Task: estimate the PBE0-D3(BJ)//ωB97X-D3(BJ) result for the gas-phase dissociative ionization e⁻ + Rh(iPr-amd)(CO)2 → Rh(iPr-amd)(CO)⁺ + CO + 2 e⁻ (iPr-amd: N,N'-diisopropylacetamidinato) (remark: not checked against measurements).
Answer: thermochemical threshold E_th(0 K) 8.94 eV

Q: What does r²SCAN-D4//ωB97X-D3(BJ) give for the gas-phase dissociative electron attachment e⁻ + SiCl3(dmp) → SiCl3 + dmp⁻ (dmp: 3-dimethylaminopropyl) (remark: not checked against measurements)?
A: The thermochemical threshold E_th(0 K) is 3.70 eV.

Task: estimate the B2GP-PLYP-D3(BJ)//ωB97X-D3(BJ) result for the gas-phase dissociative ionization e⁻ + CHF=CH → CHFC + H⁺ + 2 e⁻ (parent molecule: 2-fluorovinyl radical) (remark: not checked against measurements).
Answer: thermochemical threshold E_th(0 K) 17.65 eV

Q: What does B2GP-PLYP-D3(BJ)//ωB97X-D3(BJ) give for the gas-phase ion-pair formation e⁻ + CH2NH2 → CH2=NH⁺ + H⁻ + e⁻ (parent molecule: aminomethyl radical) (remark: not checked against measurements)?
A: The thermochemical threshold E_th(0 K) is 10.90 eV.